DFT results

Q: What does DFT (r2SCAN) give for HfFeP6 [C2/m]?
A: The formation energy is -0.30 eV per atom.

When WSi2 (I4/mmm) is measured, the formation enthalpy is -22.168 kcal/mol (298 K).
Task: estimate the r2SCAN+rVV10 result for hexagonal WSi2 [P6222].
Answer: formation energy -0.26 eV per atom

Q: What does DFT (r2SCAN) give for tetragonal Cu16Ge7S32ThZn8 [P-42m]?
A: The formation energy is -0.61 eV per atom.

Task: estimate the DFT (r2SCAN) result for SrLa6Al2ThN6 [Amm2].
Answer: formation energy -1.23 eV per atom

Q: What does DFT (r2SCAN) give for tetragonal Ag2GaO4 [I41/amd]?
A: The formation energy is -0.68 eV per atom.

Q: What does hybrid DFT (HSE06) give for orthorhombic MgO4PtZn [Imma]?
A: The formation energy is -1.52 eV per atom.

Q: What does r2SCAN+rVV10 give for tetragonal Ca3OSi [I41/a]?
A: The formation energy is -1.45 eV per atom.

Q: What does r2SCAN+rVV10 give for tetragonal CsOTe2Zr2 [P4/mmm]?
A: The formation energy is -1.78 eV per atom.

Task: estimate the DFT (r2SCAN) result for orthorhombic Co2Si5Th4 [Cmmm].
Answer: formation energy -0.70 eV per atom

Q: What does DFT (r2SCAN) give for tetragonal ordered Mg0.5Zn0.5Pd [I4/mmm]?
A: The formation energy is -0.67 eV per atom.

Task: estimate the DFT (r2SCAN) result for tetragonal Cr4La3N20ThY8 [P422].
Answer: formation energy -1.50 eV per atom

Task: estimate the r2SCAN+rVV10 result for RbKAgSeCl [P63mc].
Answer: formation energy -1.39 eV per atom